- non-crystalline In–Ga–Zn oxide with [In]:[Ga]:[Zn] = 1:4:1, Ga atom (bonded to 5 O; 3.43 Å from the defect) at an O vacancy (charge 0; the missing O was bonded to 1 In and 3 Ga; nearest metals Ga at 1.5 Å, Ga at 2.0 Å, Ga at 2.4 Å, In at 2.5 Å and Ga at 3.2 Å): DFT-r2SCAN (remark: such values missed their lab check; a learned potential made the glass; the sign means little, as η is near 1) quadrupole interaction constant C_Q of the ⁷¹Ga nucleus -11.7 MHz, EFG asymmetry parameter η 0.97
- amorphous Ga$_{2}$O$_{3}$, Ga atom (bonded to 5 O at 1.82 to 2.21 Å), melt-quench model no. 7, without defects: LAK on r2SCAN geometries (remark: such values missed their lab check; a learned potential made the glass; the sign means little, as η is near 1) quadrupole interaction constant C_Q of the ⁷¹Ga nucleus 15.8 MHz